Calculated properties

| crystal | case | method | remark | interatomic distance between the attacked and leaving arsenic atoms [Å] | d(As–Cl) between the attacked atom and the Cl from the molecule [Å] | d(Cl_molecule–H_transferred) [Å] | distance of the transferred hydrogen atom from the leaving arsenic atom [Å] |
|---|---|---|---|---|---|---|---|
| As₂Se₃ (amorphous) | reaction As-As + HCl → As-Cl + H-As of one molecule with one As-As bond, at one 2.53 Å bond picked for a low product, with the attacked As bonded to 2 Se and 1 As, and the leaving As to 1 Se and 2 As at angles of 85° and 95° to the bond, with the molecule beside it, before it reacts | r²SCAN+rVV10 | a learned potential made the glass | 2.52 | 3.33 | 1.34 | 4.89 |